Computed values

r2SCAN meta-GGA run on PtZn3 in I4/mmm, no. 139, Ag_Pt, substituted fraction x = 1/9 finished: length of lattice vector a = 3.751 angstrom, c-axis lattice parameter = 7.966 angstrom, ⟨dNN⟩ (dopant site, 12-fold coordination) = 2.748 angstrom, change in average atomic volume = 0.618 %
r2SCAN meta-GGA run on Ta2S3 in P6322, no. 182, Sb_Ta (site 1 of 3), substituted fraction x = 1/24 finished: length of lattice vector a = 5.782 angstrom, c-axis lattice parameter = 12.58 angstrom, ⟨dNN⟩ (dopant site, 6-fold coordination) = 2.692 angstrom, change in average atomic volume = 1.666 %